First-principles data

[LAK with a full core hole on r2SCAN geometries] a-InGaZnO4 model prepared by cooling at 3 K/ps, O atom (neighbours Ga at 1.82 Å (which has 4 O), Zn at 2.04 Å (4 O), In at 2.15 Å (5 O); 4.0 Å from the defect) at an O vacancy (charge 0; the missing O was bonded to 2 In and 1 Zn; nearest metals Zn at 1.6 Å, In at 1.9 Å, In at 1.9 Å, Ga at 3.3 Å and Zn at 3.6 Å) (remark: such values missed their lab check; a learned potential made the glass): shift in the O K-edge absorption threshold with respect to the same atom without the defect = -0.23 eV, O K-edge NEXAFS centroid shift referenced to the same atom without the defect = -0.05 eV